Compound, Space group, Case, Theory, Remark, Result
Ti5VN3, Cmmm, "S_N center (site 4 of 4), substituted fraction x = 1/12", r2SCAN+D3(BJ), -, density of states within about 0.4 eV of the Fermi level 0.538 states/eV per atom
La3AgSnS7, P6_3, "Se_S center (site 2 of 3), substituted fraction x = 1/14", PBEsol, -, calculated widest gap near the Fermi level 1.792 eV; calculated gap between filled and empty levels 1.792 eV
ScFe2Al4, I4/mmm, "V_Sc^0 center, supercell size: 28 atoms", r²SCAN, -, mean outward shift of the defect site's first shell of neighbours -0.372 Å; largest shift of a host atom 0.372 Å
L12 FePd3, Pm-3m, "Ta_Pd center, substituted fraction x = 1/24", rev-vdW-DF2, doubtful: it includes the strain energy of another functional's geometry, substitution energy -0.91 eV